Simulation summary

- surface step Ir(CH2CHCH2)* + O* → Ir* + CH2CH(CH2)O* on the Ir(100) surface: rev-vdW-DF2 (remark: the saddle is only one stage's, and another may be higher; DFT didn't follow the whole path; an earlier saddle may be higher) Ir-C distance in the transition state (breaking bond) 2.49 Å, C-O distance in the transition state (forming bond) 2.14 Å, magnitude of the transition state's imaginary frequency (rigid slab) 304 cm-1, net Bader charge on the adsorbate in the transition state -0.76 e, zero-point correction to the forward barrier -0.04 eV